Simulation summary

Crystal & Symmetry & Functional & Remark & Pugh's ratio B/G & Compressional wave velocity [km/s] & Shear sound velocity [km/s] & Mean sound velocity v$_{m}$ [km/s] & θ$_{D}$ [K] & κ$_{min}$ [W/m·K] \\
\hline
CeTiGe & No. 139 & r2SCAN & metallic, and in good metals electrons carry most of the heat & 1.51 & 4.68 & 2.77 & 3.07 & 322 & 0.71 \\
La2FeCo3Si4 & P-4m2 & r2SCAN & metallic, and in good metals electrons carry most of the heat & 1.42 & 5.69 & 3.43 & 3.79 & 444 & 1.1 \\
BaCaCrF$_{7}$ & No. 13 & r²SCAN+U & - & 2.31 & 4.88 & 2.55 & 2.86 & 353 & 0.96 \\
CaMnB$_{4}$ & No. 65 & r2SCAN & metallic, and in good metals electrons carry most of the heat & 0.93 & 10.2 & 6.75 & 7.39 & 1032 & 2.9 \\
SiAs & No. 36 & r²SCAN+rVV10 & - & 1.48 & 4.13 & 2.46 & 2.72 & 285 & 0.62 \\
Ba$_{3}$Ga$_{2}$Al$_{2}$ & No. 71 & r2SCAN & metallic, and in good metals electrons carry most of the heat & 2.00 & 3.29 & 1.80 & 2.01 & 185 & 0.37 \\
CsUF$_{6}$ & No. 148 & r²SCAN+U & - & 2.02 & 2.12 & 1.16 & 1.29 & 143 & 0.34 \\
Co$_{8}$PdS$_{8}$ & No. 225 & r2SCAN & metallic, and in good metals electrons carry most of the heat & 1.70 & 5.34 & 3.06 & 3.40 & 416 & 1.1 \\
K$_{3}$NbSe$_{4}$ & No. 62 & r²SCAN+rVV10 & - & 2.23 & 2.97 & 1.58 & 1.76 & 165 & 0.34 \\
BeZnSn$_{2}$As$_{4}$ & No. 82 & r2SCAN & - & 1.60 & 4.72 & 2.76 & 3.06 & 317 & 0.69 \\
ordered Ba$_{0.125}$Sr$_{0.625}$Ca$_{0.25}$ & No. 55 & r2SCAN & metallic, and in good metals electrons carry most of the heat & 2.16 & 2.79 & 1.49 & 1.67 & 131 & 0.22 \\
TiRhZnIn & No. 216 & r2SCAN & metallic, and in good metals electrons carry most of the heat & 7.69 & 4.50 & 1.50 & 1.70 & 202 & 0.66 \\
C6H7N5O4S & P-1 & r²SCAN+rVV10 & - & 2.97 & 4.23 & 2.04 & 2.29 & 319 & 1.0 \\
Sn$_{2}$Te$_{3}$ & No. 2 & r²SCAN+rVV10 & - & 1.74 & 2.24 & 1.28 & 1.42 & 131 & 0.26 \\
Sr$_{2}$BN$_{2}$Br & No. 166 & r2SCAN & - & 2.81 & 4.40 & 2.16 & 2.43 & 259 & 0.62 \\
cubic Ni3AgN (nickel silver nitride) & #221 & r2SCAN & metallic, and in good metals electrons carry most of the heat & 2.75 & 5.83 & 2.88 & 3.24 & 434 & 1.3 \\